clean tungsten (110) surface, reaction Zr(NMe2)4 → C8H23N4Zr* + H* (by C-H scission; Zr(NMe2)4 = tetrakis(dimethylamido)zirconium) at a full inhibitor layer of bis(dimethylamino)dimethylsilane (bound by SiMe2(NMe2)2 → SiC4H12N* + C2H6N*; 1.3 per nm²), less one molecule per cell,, 1.48 nm² periodic slab model / r²SCAN+rVV10 / reacting C-H distance at the transition state 1.48 Å / reacting H-W distance at the transition state 1.82 Å / reacting C-W distance at the transition state 2.39 Å
clean ruthenium (0001) surface, reaction Hf(NEtMe)4 → C12H31HfN4* + H* (by C-H scission; Hf(NEtMe)4 = tetrakis(ethylmethylamido)hafnium) at a full inhibitor layer of 3-hexyne (bound by hexyne → C6H9* + ½ H2; 3.2 per nm²), 1.57 nm² periodic slab model / r²SCAN+rVV10 / reacting C-H distance at the transition state 1.54 Å / reacting H-Ru distance at the transition state 2.48 Å / reacting C-Ru distance at the transition state 2.31 Å